Computed values

compound & case & theory & remark & result \\
\hline
fluorinated monoclinic ZrO$_2$ (001) slab, 7.5 bridging F per nm², 1.9 O per nm² replaced by 2 F each & 1.07 nm² supercell & r²SCAN+rVV10 & a rebuilt layer, which a real surface needn't reach; from a provisional projection & initial average ICOHP of the back bonds to fluorine and oxygen left intact by the modification, for surface zirconium that binds 1 of the introduced fluorine atoms -3.84 eV; average ICOHP of intact back bonds to F and O after modification, for surface Zr bonded to 1 added F -4.01 eV \\
a rearranged form of fluorinated monoclinic HfO2(-111), with F, after adsorbing 1.5 HF per nm² & 1.31 nm² cell & r²SCAN+rVV10 & a rebuilt layer, which a real surface needn't reach; from a provisional projection & initial average ICOHP of the back bonds to fluorine and oxygen left intact by the modification, for surface hafnium that binds 1 of the introduced fluorine atoms -4.18 eV; average ICOHP of intact back bonds to F and O after modification, for surface Hf bonded to 1 added F -4.03 eV \\